Calculated properties

crystal; symmetry; case; method; remark; result
CaPdAgSi2; I-4m2, #119; -; LAK; -; density of states within about 0.2 eV of the Fermi level 0.414 states/eV per atom
La3Se4; R-3m; -; optB86b-vdW; -; density of states within about 0.2 eV of the Fermi level 0.354 states/eV per atom
CoNiAgCu; Pmm2, #25; -; r2SCAN; -; "density of states within about 0.2 eV of the Fermi level 0.667 states/eV per atom; mean Fermi velocity 3.871 10⁵ m/s; spin polarisation near the Fermi level -58.45 %; shear modulus (Hill average) 49.57 GPa; Young's modulus (Hill average) 134.2 GPa; largest spin moment on one atom 2.090 μB"
NbCo4Ti5; P4/mmm, #123; -; r2SCAN; -; "density of states within about 0.2 eV of the Fermi level 0.686 states/eV per atom; spin polarisation near the Fermi level 39.11 %; largest spin moment on one atom 1.317 μB"
Zr4HfSiN2; P-6m2, #187; -; HSE06; -; density of states within about 0.2 eV of the Fermi level 0.487 states/eV per atom
TiNb2Mo3; Cmmm, #65; -0.75% biaxial strain in the (010) plane; BEEF-vdW; -; "density of states within about 0.2 eV of the Fermi level 1.069 states/eV per atom; energy relative to the unstrained cell 1.230 meV/atom; mean in-plane stress, positive in tension -1.578 GPa"
Ca2Au4GaGe3; P-4m2, #115; +0.5% uniaxial strain along [001]; TPSS; -; density of states within about 0.2 eV of the Fermi level 0.406 states/eV per atom
CsCl-type PdIn; -; +3% biaxial strain in the (111) plane; GW (G0W0@PBE); -; density of states within about 0.2 eV of the Fermi level 0.381 states/eV per atom
TaW5Mo4; P4/mmm; +1.5% biaxial strain in the (001) plane; rSCAN; doubtful; density of states within about 0.2 eV of the Fermi level 0.527 states/eV per atom
MoZrSe3Te; Pm, #6; -; r2SCAN+rVV10; -; density of states within about 0.2 eV of the Fermi level 0.621 states/eV per atom
Ag2In2GaSn3; C222, #21; +2% biaxial strain in the (100) plane; PBEsol+D3(BJ); doubtful; density of states within about 0.2 eV of the Fermi level 0.344 states/eV per atom
FeAuSb4; P2/m, #10; +3% biaxial strain in the (001) plane; v2-sregTM; -; density of states within about 0.2 eV of the Fermi level 0.592 states/eV per atom
delta-Pd2Al3; -; -; WC; -; density of states within about 0.2 eV of the Fermi level 0.231 states/eV per atom
CoPd2Zn; P4mm, #99; +1.5% biaxial strain in the (001) plane, other dimensions held; MVS; -; "density of states within about 0.2 eV of the Fermi level 0.667 states/eV per atom; mean Fermi velocity 3.360 10⁵ m/s; spin polarisation near the Fermi level -50.75 %; largest spin moment on one atom 1.982 μB"
A15 V3Ir; Pm-3n; +2.4% biaxial strain in the (110) plane; LDA; doubtful; density of states within about 0.2 eV of the Fermi level 0.769 states/eV per atom
InAl2; I4/mmm, #139; -; vdW-DF3-opt1; -; "density of states within about 0.2 eV of the Fermi level 0.422 states/eV per atom; mean Fermi velocity 11.49 10⁵ m/s"